1. fluorite-type Al2Pt, 1.5 GPa: DFT (r2SCAN) (remark: without LO-TO splitting) highest Γ-point phonon frequency 303 cm^-1